Computed values

r²SCAN predicts that La2ZnIn [No. 225] has a volume scaling exponent of the magnetic moment of 5.59 and a bulk modulus of 48.3 GPa.
r²SCAN predicts that Sc3CoNi2 [No. 123] has a volume scaling exponent of the magnetic moment of 2.06 and a bulk modulus of 110 GPa.
r²SCAN gives VMo2CoP4 [No. 164] a volume scaling exponent of the magnetic moment of 9.64 and a bulk modulus of 180 GPa.
r²SCAN predicts that Co2ZnGa [No. 123] has a volume scaling exponent of the magnetic moment of 3.14 and a bulk modulus of 138 GPa.
r²SCAN gives Fe3GaSi2 [No. 191] a volume scaling exponent of the magnetic moment of 1.44 and a bulk modulus of 150 GPa.
r²SCAN predicts that Ni6GaGe [No. 225] has a volume scaling exponent of the magnetic moment of 1.43 and a bulk modulus of 209 GPa.
r²SCAN predicts that Ni2Ir [No. 12] has a volume scaling exponent of the magnetic moment of 2.90 and a bulk modulus of 242 GPa.
r²SCAN predicts that HfZrFeCu [No. 216] has a volume scaling exponent of the magnetic moment of 2.42 and a bulk modulus of 132 GPa.